Simulation summary

[r2SCAN meta-GGA] monoclinic Sc5HfTi2N8 in No. 10: modulus of rigidity = 182 GPa, Young's modulus E = 434 GPa
[r2SCAN meta-GGA] trigonal Sr3Ga2Ge4 in No. 157: modulus of rigidity = 38 GPa, Young's modulus E = 92 GPa
[r2SCAN+rVV10] monoclinic Dy6MgSc2HfS14 in No. 6: modulus of rigidity = 47 GPa, Young's modulus E = 119 GPa
[r2SCAN+rVV10] HgTiO3 in R-3: modulus of rigidity = 23 GPa, Young's modulus E = 65 GPa
[r2SCAN+rVV10] Cd4SnGe2SiAs8 in P1: modulus of rigidity = 30 GPa, Young's modulus E = 78 GPa
[r2SCAN meta-GGA] orthorhombic Ti5Fe16Al4Si3 in No. 71: modulus of rigidity = 146 GPa, Young's modulus E = 341 GPa
[r2SCAN meta-GGA] Na7LuSeS in R-3m: modulus of rigidity = 7 GPa, Young's modulus E = 18 GPa
[r2SCAN meta-GGA] Sr3Sn2O7 in Cmc21: modulus of rigidity = 65 GPa, Young's modulus E = 169 GPa
[r2SCAN meta-GGA] tetragonal Ba12Hf6Zr5TiO36 in No. 123: modulus of rigidity = 106 GPa, Young's modulus E = 263 GPa
[r2SCAN+rVV10] Li2Cd3GeTe3SeS2 in P1: modulus of rigidity = 17 GPa, Young's modulus E = 43 GPa
[r2SCAN+rVV10] monoclinic ordered Ba0.5Sr0.5MgZnP2 in No. 11: modulus of rigidity = 34 GPa, Young's modulus E = 87 GPa
[r2SCAN meta-GGA] K2TlW2Mo2O12 in P-4m2: modulus of rigidity = 123 GPa, Young's modulus E = 308 GPa